{"compound": "BaZnTe2O7", "space_group": "Ama2", "system": "Te and Zn on each other's sites, charge: 0", "method": "r²SCAN", "E_f (close antisite pair) [eV]": 3.02}
{"compound": "Pd3In", "space_group": "Pm-3m, #221", "system": "In–Pd exchange defect, charge: 0", "method": "r²SCAN", "E_f (close antisite pair) [eV]": 0.61}
{"compound": "Ga2Al4O9", "space_group": "P-3c1", "system": "Al and Ga on each other's sites, charge: 0", "method": "r²SCAN", "E_f (close antisite pair) [eV]": 0.02}
{"compound": "β-ZrNCl", "system": "Cl–N exchange defect, charge: 0", "method": "r2SCAN+rVV10", "E_f (close antisite pair) [eV]": 5.57}
{"compound": "ordered MoSe0.5S1.5", "space_group": "P3m1, #156", "system": "S–Se exchange defect, charge: 0", "method": "r2SCAN+rVV10", "E_f (close antisite pair) [eV]": -0.11}
{"compound": "YRuO3", "space_group": "Pnma, #62", "system": "Ru–Y exchange defect, charge: 0", "method": "r²SCAN", "E_f (close antisite pair) [eV]": 2.85}
{"compound": "Ba2CuO2Cl", "space_group": "R-3m, #166", "system": "Ba–Cu exchange defect, charge: 0", "method": "r²SCAN", "remark": "ends as another defect, in which an exchanged atom lies far from the site that it was given", "E_f (close antisite pair) [eV]": 2.23}
{"compound": "Zr2S", "space_group": "Pnnm, #58", "system": "S–Zr exchange defect, charge: 0", "method": "r²SCAN", "remark": "ends as another defect, in which an exchanged atom lies far from the site that it was given", "E_f (close antisite pair) [eV]": 2.65}
{"compound": "Lu2BiO2", "space_group": "I4/mmm, #139", "system": "Bi–Lu exchange defect, charge: 0", "method": "r²SCAN", "E_f (close antisite pair) [eV]": 7.60}
{"compound": "petedunnite (CaZnSi2O6)", "space_group": "C2/c, #15", "system": "Ca–Zn exchange defect, charge: 0", "method": "r²SCAN", "E_f (close antisite pair) [eV]": 1.00}
{"compound": "Sc2Rh5SiB2", "space_group": "P4/mbm", "system": "B and Si on each other's sites, charge: 0", "method": "r²SCAN", "E_f (close antisite pair) [eV]": 2.17}
{"compound": "Mo2O3", "space_group": "R-3c, #167", "system": "Mo–O exchange defect, charge: 0", "method": "r2SCAN+U", "remark": "ends as another defect, in which an exchanged atom lies far from the site that it was given", "E_f (close antisite pair) [eV]": 11.50}